Calculated properties

V4AlGeC2 (space group P-6m2); DFT (r2SCAN); density 5.77 g/cc; energy above the lowest-energy combination of other phases 4 meV/atom; cohesive energy (E_coh) 5.73 eV per atom; density of states at the Fermi energy 0.42 per eV per atom
CrF3 (space group Im-3); r²SCAN+U; density 2.64 g/cc; energy above the lowest-energy combination of other phases 47 meV/atom [expt.: CrF3 (rhombohedral, R-3c): density = 3.8 g/cm³]
Cr2NbO6 (space group P4_2/mnm); r²SCAN+U; density 5.21 g/cc; density of states at the Fermi energy 0.212 per eV per atom
FrCaI3 (space group Pnma); r²SCAN+rVV10; density 4.71 g/cc; energy above the lowest-energy combination of other phases 9 meV/atom
TlTaSBr4 (space group C2); vdW-DF-cx; density 6.00 g/cc; energy above the lowest-energy combination of other phases 43 meV/atom
K3Rh8Sb8 (space group I4/mmm); r²SCAN+rVV10; density 6.53 g/cc; energy above the lowest-energy combination of other phases 59 meV/atom; cohesive energy (E_coh) 4.24 eV per atom; density of states at the Fermi energy 0.23 per eV per atom
Fe3V3O10 (space group P-1); r²SCAN+U; density 4.82 g/cc; energy above the lowest-energy combination of other phases 27 meV/atom
Rb2NaCoH6 (space group Fm-3m); DFT-PBE; density 3.11 g/cc; energy above the lowest-energy combination of other phases -76 meV/atom; cohesive energy (E_coh) 2.31 eV per atom